{"formula": "Zr3P2S3", "sg": "P-62m", "case": "-1.5% uniaxial strain along [0001]", "xc": "DFT (PBE)", "volume [Å³/atom]": 19.7}